DFT results

r²SCAN+rVV10 gives C₅H₅Cs (CsCp) (space group Pnma) a conduction-band effective mass of 1.30 m_e.
r2SCAN predicts that TaIr₅Ga₄ (space group P4/mmm) has a mean Bader charge on tantalum atoms of 1.39 e, a mean Bader charge on iridium atoms of -0.98 e and a mean Bader charge on gallium atoms of 0.88 e.
r²SCAN+rVV10 gives C15H14N2O2S (space group P-1) a conduction-band effective mass of 11.00 m_e.
r2SCAN predicts that Cu4Au3Ga2 (space group C2/m) has a CIELAB lightness L* of 85, a CIE a* of 2, a yellowness (b*) of 8 and a C* of 8.